Simulation summary

Q: What does GAM give for Ti_Ta in TaO₂F (Imma) (substituted fraction x = 1/8)?
A: The computed maximum bandgap in the neighbourhood of the Fermi energy is 2.299 eV and the computed gap between the highest occupied and lowest unoccupied levels is 0.000 eV.
In experiments on undoped TaO2F (Pm-3m), the optical gap is 4.1 eV (powder, diffuse reflectance).

Task: estimate the HSE result for the Sc₂Mn₂Ga₂C (010) surface (C2/m) (8.2 Å slab) (remark: doubtful).
Answer: work function 3.47 eV

Q: What does GGA-PBEsol give for In8N4P2SbAs (P1)?
A: The density of states N(E) averaged over approximately EF ± 0.4 eV is 0.202 states/eV per atom and the ΔH_mix relative to In₄N₂PAs (Cm) and In₄N₂PSb (Cm) is 6.206 meV atom⁻¹.

Q: What does SCAN+rVV10 give for the Ti₂TaBi (110) surface (P4/mmm) (12.3 Å slab)?
A: The density of states N(E) averaged over approximately EF ± 0.2 eV is 0.836 states/eV per atom.

Task: estimate the HSE result for a sheet of Te₂SeO₇.
Answer: unit cell dimension a 4.872 Å, b-axis length 8.654 Å and thickness excluding van der Waals radii 9.538 Å

Q: What does GGA-PBEsol give for Be_Si in α-quartz SiO₂ (substituted fraction x = 1/9)?
A: The net spin magnetic moment per cell is 2 μ_B and the largest on-site spin moment is 0.362 μ_B.

Q: What does evGW@r2SCAN give for Rh_Ge in HfGeO₄ (C2/c) (substituted fraction x = 1/4) (remark: doubtful)?
A: The computed maximum bandgap in the neighbourhood of the Fermi energy is 2.355 eV.

Task: estimate the r2SCAN+rVV10 result for Hᵢ× in Al₃BN₂P₂ (P3m1) (32-atom simulation cell, with respect to the elemental phases).
Answer: formation energy E_f 0.59 eV